First-principles data

| formula | case | theory | remark | activation barrier for ferroelectric switching [meV per formula unit] |
|---|---|---|---|---|
| polar orthorhombic (Pca21) HfO2 with Al on 12.5% of the cation sites and compensating vacancies on 3.12% of the O sites, with the dopants filling adjacent cation planes in turn, normal to the polar phase's c axis | stress-free, Hf28Al4O62 cell, lowest unconstrained path found for polarization reversal in 32 formula units | HSE06 on r²SCAN+rVV10 geometries | not checked against measurements | 30.6 |